Simulation summary

Within r²SCAN, the 99Ru Mössbauer spectrum of hexagonal Rh₃RuLa₂ (space group #194) is found to have a Ru Mössbauer shift δ (w.r.t. Ru metal) of 0.00 mm/s, a Ru Mössbauer quadrupole coupling constant e²qQ of -0.24 mm/s, a V_zz(Ru) of -3.06 ×10²¹ V/m² and an asymmetry parameter η of the Ru EFG tensor of 0.00.
The 99Ru Mössbauer spectrum of cubic GaRuCoGe (space group #216) was studied in r²SCAN, where its Ru Mössbauer shift δ (w.r.t. Ru metal) equals -0.51 mm/s, its Ru Mössbauer quadrupole coupling constant e²qQ equals 0.05 mm/s, its V_zz(Ru) equals 0.65 ×10²¹ V/m² and its asymmetry parameter η of the Ru EFG tensor equals 0.00.
The 99Ru Mössbauer spectrum of tetragonal Zn₂IrRuCo₂Ta₂ (space group #115) was studied in r²SCAN, where its Ru Mössbauer shift δ (w.r.t. Ru metal) equals -0.12 mm/s and its Ru Mössbauer quadrupole coupling constant e²qQ equals 0.02 mm/s.
Within r²SCAN, the 99Ru Mössbauer spectrum of tetragonal Zn₂RuSc₂ (space group #139) is found to have a Ru Mössbauer shift δ (w.r.t. Ru metal) of 0.01 mm/s, a Ru Mössbauer quadrupole coupling constant e²qQ of 0.72 mm/s, a V_zz(Ru) of 9.31 ×10²¹ V/m² and an asymmetry parameter η of the Ru EFG tensor of 0.00.